When a pair made of Zn on the Ga site and Si on the Ga site in monoclinic gallium(III) oxide (charge +1, spin 1/2, on the Ga site with 4 O at a mean 1.84 Å and the Ga site with 4 O at a mean 1.84 Å, about C1 symmetry, nucleus: Si with 4 O at 1.63 to 1.66 Å, part of the defect, 4.72 Å from the atom with the most spin) is calculated with hybrid DFT (HSE06) (remark: the isotropic part lacks core polarization), the smallest-magnitude principal value of the ²⁹Si hyperfine tensor is -0.10 MHz, the middle principal silicon-29 HFC value by magnitude is 0.26 MHz and the ²⁹Si HF tensor principal value Aii (largest in magnitude) is 0.30 MHz.
We ran hybrid DFT (HSE06) on Nb on the Si site in 4H-silicon carbide (4H polytype, charge 0, spin 1/2, on the quasi-cubic site of Si, about C1 symmetry, nucleus: Si with 4 C at 1.86 to 1.90 Å, 3.22 Å from the atom with the most spin) (remark: not fully relaxed; the isotropic part lacks core polarization) and found that its smallest-magnitude principal value of the ²⁹Si hyperfine tensor is -35.2 MHz, its middle principal silicon-29 HFC value by magnitude is -35.3 MHz and its ²⁹Si HF tensor principal value Aii (largest in magnitude) is -40.2 MHz.
When C on O's site next to S on O's site in α-quartz SiO2 [P3221] (charge +1, spin 1/2, about C1 symmetry, nucleus: Si with 3 O at 1.60 to 1.64 Å and 1 C at 1.86 Å, 1.86 Å from the atom with the most spin) is calculated with hybrid DFT (HSE06) (remark: the isotropic part lacks core polarization), the smallest-magnitude principal value of the ²⁹Si hyperfine tensor is 28.5 MHz, the middle principal silicon-29 HFC value by magnitude is 33.8 MHz and the ²⁹Si HF tensor principal value Aii (largest in magnitude) is 36.8 MHz.
When a pair made of Ni at an interstitial site and a substitutional In dopant in diamond cubic silicon [Fd-3m] (charge 0, spin 1/2, about Cs symmetry, nucleus: Si with 1 Ni at 2.27 Å and 4 Si at 2.34 to 2.45 Å, 2.27 Å from the atom with the most spin) is calculated with hybrid DFT (HSE06) (remark: the isotropic part lacks core polarization), the smallest-magnitude principal value of the ²⁹Si hyperfine tensor is -0.01 MHz, the middle principal silicon-29 HFC value by magnitude is 0.28 MHz and the ²⁹Si HF tensor principal value Aii (largest in magnitude) is -29.6 MHz.
We ran hybrid DFT (HSE06) on a pair made of a Si antisite on the N site and C on the N site in β-silicon nitride (charge +1, spin 1/2, on the N site with 3 Si at a mean 1.73 Å and the N site with 3 Si at a mean 1.73 Å, about C1 symmetry, nucleus: Si with 1 C at 1.88 Å and 3 Si at 2.21 to 2.32 Å, part of the defect and with the most spin) (remark: this charge is never the stable one; the isotropic part lacks core polarization) and found that its smallest-magnitude principal value of the ²⁹Si hyperfine tensor is 73.2 MHz, its middle principal silicon-29 HFC value by magnitude is 75.2 MHz and its ²⁹Si HF tensor principal value Aii (largest in magnitude) is -91.6 MHz.
We ran hybrid DFT (HSE06) on Al on Si's site next to Y on Zr's site in ZrSiO4 [I41/amd] (charge -1, spin 1/2, about Cs symmetry, nucleus: Si with 4 O at 1.61 to 1.63 Å, 4.02 Å from the atom with the most spin) (remark: the isotropic part lacks core polarization) and found that its smallest-magnitude principal value of the ²⁹Si hyperfine tensor is 0.27 MHz, its middle principal silicon-29 HFC value by magnitude is 0.89 MHz and its ²⁹Si HF tensor principal value Aii (largest in magnitude) is 0.94 MHz.